DFT results

Mn on Ga's site in zinc-blende GaAs in F-43m (charge 0, spin 2, about C3v symmetry, nucleus: As with 3 Ga at 2.43 to 2.44 Å and 1 Mn at 2.52 Å, 2.52 Å from the atom with the most spin) was studied in r²SCAN on HSE06 geometries (remark: rough, as it's sensitive to the k-mesh; the isotropic part lacks core polarization; in a test radical the isotropic part was over 25% off the all-electron value), where its ⁷⁵As isotropic hyperfine coupling constant a_iso equals 1.68 MHz and its ⁷⁵As anisotropic HFCC (A∥ − A_iso)/2 equals -11.6 MHz.